DFT results

* TaZnO3 (P-1): the Bethe-Salpeter equation (on r2SCAN's bands) Eb^BSE (lowest singlet exciton) 0.356 eV, first bright exciton's oscillator strength in its most strongly absorbed polarisation 4.9 per nm³, total oscillator strength per unit volume of the lowest-energy bright exciton 1.63 per nm³, energy of the first non-dark singlet exciton relative to the lowest singlet 0.000 meV, energy of the first bright exciton relative to the lowest singlet exciton 0.000 meV
* PdSeO4 (C2/c): the Bethe-Salpeter equation (on r2SCAN's bands) Eb^BSE (lowest singlet exciton) 1.865 eV, singlet–triplet exchange splitting of the lowest exciton 707.4 meV, first bright exciton's oscillator strength in its most strongly absorbed polarisation 0.5 per nm³, total oscillator strength per unit volume of the lowest-energy bright exciton 0.16 per nm³, energy of the first non-dark singlet exciton relative to the lowest singlet 1258 meV, energy of the first bright exciton relative to the lowest singlet exciton 1279 meV
* melilite-type MgSr2Ge2O7: the Bethe-Salpeter equation (on r2SCAN's bands) Eb^BSE (lowest singlet exciton) 0.776 eV, first bright exciton's oscillator strength in its most strongly absorbed polarisation 3.1 per nm³, total oscillator strength per unit volume of the lowest-energy bright exciton 2.044 per nm³, energy of the first non-dark singlet exciton relative to the lowest singlet 0.000 meV, energy of the first bright exciton relative to the lowest singlet exciton 0.000 meV
* MoY6O12 (R-3): the Bethe-Salpeter equation (on r2SCAN's bands) Eb^BSE (lowest singlet exciton) 1.050 eV, singlet–triplet exchange splitting of the lowest exciton 244.1 meV, first bright exciton's oscillator strength in its most strongly absorbed polarisation 0.3 per nm³, total oscillator strength per unit volume of the lowest-energy bright exciton 0.17 per nm³, energy of the first non-dark singlet exciton relative to the lowest singlet 293 meV, energy of the first bright exciton relative to the lowest singlet exciton 478 meV
* P2-CoNaO2 (P6_3/mmc): the Bethe-Salpeter equation (on r2SCAN's bands) Eb^BSE (lowest singlet exciton) 1.352 eV, singlet–triplet exchange splitting of the lowest exciton 664.9 meV, first bright exciton's oscillator strength in its most strongly absorbed polarisation 0.4 per nm³, total oscillator strength per unit volume of the lowest-energy bright exciton 0.15 per nm³, energy of the first non-dark singlet exciton relative to the lowest singlet 809 meV, energy of the first bright exciton relative to the lowest singlet exciton 809 meV
* ZrPbO4 (I4_1/a): the Bethe-Salpeter equation (on r2SCAN's bands) Eb^BSE (lowest singlet exciton) 0.149 eV, first bright exciton's oscillator strength in its most strongly absorbed polarisation 0.7 per nm³, total oscillator strength per unit volume of the lowest-energy bright exciton 0.23 per nm³, energy of the first non-dark singlet exciton relative to the lowest singlet 0.000 meV, energy of the first bright exciton relative to the lowest singlet exciton 0.000 meV
* Sn3Sr14As12 (R3): the Bethe-Salpeter equation (on r2SCAN's bands) Eb^BSE (lowest singlet exciton) 0.148 eV, singlet–triplet exchange splitting of the lowest exciton 29.4 meV, first bright exciton's oscillator strength in its most strongly absorbed polarisation 0.3 per nm³, total oscillator strength per unit volume of the lowest-energy bright exciton 0.17 per nm³, energy of the first non-dark singlet exciton relative to the lowest singlet 20 meV, energy of the first bright exciton relative to the lowest singlet exciton 60 meV
* ZrGe2O6 (P-31m): the Bethe-Salpeter equation (on r2SCAN's bands) Eb^BSE (lowest singlet exciton) 0.781 eV, singlet–triplet exchange splitting of the lowest exciton 12.2 meV, first bright exciton's oscillator strength in its most strongly absorbed polarisation 0.4 per nm³, total oscillator strength per unit volume of the lowest-energy bright exciton 0.28 per nm³, energy of the first non-dark singlet exciton relative to the lowest singlet 56 meV, energy of the first bright exciton relative to the lowest singlet exciton 56 meV
* Ag2CaO4 (I4_1/a): the Bethe-Salpeter equation (on r2SCAN's bands) Eb^BSE (lowest singlet exciton) 0.482 eV, singlet–triplet exchange splitting of the lowest exciton 287.2 meV, first bright exciton's oscillator strength in its most strongly absorbed polarisation 0.3 per nm³, total oscillator strength per unit volume of the lowest-energy bright exciton 0.18 per nm³, energy of the first non-dark singlet exciton relative to the lowest singlet 317 meV, energy of the first bright exciton relative to the lowest singlet exciton 317 meV
* GeAs2O5 (Pnma): the Bethe-Salpeter equation (on r2SCAN's bands) Eb^BSE (lowest singlet exciton) 0.415 eV, singlet–triplet exchange splitting of the lowest exciton 277.3 meV, energy of the first non-dark singlet exciton relative to the lowest singlet 171 meV
* VGaO4 (I-4): the Bethe-Salpeter equation (on r2SCAN's bands) Eb^BSE (lowest singlet exciton) 2.468 eV, singlet–triplet exchange splitting of the lowest exciton 267.8 meV, energy of the first non-dark singlet exciton relative to the lowest singlet 0.000 meV
* K2Se2O7 (C2/c): the Bethe-Salpeter equation (on r2SCAN's bands) Eb^BSE (lowest singlet exciton) 2.386 eV, singlet–triplet exchange splitting of the lowest exciton 448.0 meV, first bright exciton's oscillator strength in its most strongly absorbed polarisation 1.0 per nm³, total oscillator strength per unit volume of the lowest-energy bright exciton 0.33 per nm³, energy of the first non-dark singlet exciton relative to the lowest singlet 409 meV, energy of the first bright exciton relative to the lowest singlet exciton 1270 meV